Formula	System	Method	Remark	Binding energy E_b of the nitrogen 1s level with respect to the vacuum level of the surface without adsorbates (calibrated to one measured line) [eV]
bare (100)-oriented germanium surface with asymmetric dimers in a primitive (2×2) pattern	N atom (in C8H24N4Ta; bonded to 2 C and Ta; N-C 1.45 to 1.46 Å, N-Ta 1.96 Å; one of 2 alike) of the adsorbed product of the step Ta(NMe2)5 → Ta(NMe2)4* + NMe2*, coverage 0.78 per nm²	PBEsol ΔSCF on r2SCAN+rVV10 geometries	its lab check passed, but had no case like this; the product may have lower forms	403.49